Simulation summary

With r²SCAN, we obtain for La12RuIr6 (R-3) an Ir 5d orbital occupancy per atom of 8.0 and a normalized first moment of the occupied Ir 5d projected density of states about EF of -2.61 eV.

With r²SCAN shifted to the HSE06 gap, we obtain for Ga2TeS2 (Cc) a static refractive index n(0) of 2.69, a high-frequency dielectric constant of 7.25, an index of refraction at 589 nm of 2.93, a long-wavelength Δn of 0.152, a birefringence at 589 nm of 0.222 and an E_onset (direct absorption, α = 1/μm) of 1.47 eV.

Calculations on TiFeCo2 (P4/mmm) with r²SCAN yield a cell volume per atom of 12.4 Å^3/atom.

Calculations on SrGa2I8 (C2/m) with r²SCAN+rVV10 yield a Ga 4s orbital occupancy per atom of 1.1, a mean energy of the filled gallium 4s states measured from the valence band edge of -6.67 eV, a Ga 4p orbital occupancy per atom of 1.8, an I 5p orbital occupancy per atom of 5.3 and a mean energy of the filled iodine 5p states measured from the valence band edge of -1.22 eV.